Computed values

compound; functional; remark; Gibbs adsorption energy within the harmonic approximation at 200 °C and 10 Pa [eV]; Gibbs adsorption energy within the harmonic approximation at 300 °C and 10 Pa [eV]; Gibbs adsorption energy within the harmonic approximation at 400 °C and 10 Pa [eV]
I adatom on W(110); r²SCAN+rVV10//rev-vdW-DF2; the same calculation in rev-vdW-DF2 missed its lab check on binding energies; -2.84; -2.63; -2.43
CH3CH(CH3)NCCH2* on Al/Ni-terminated NiAl(110); rev-vdW-DF2; this method missed its lab check on binding energies; -0.36; -0.06; 0.25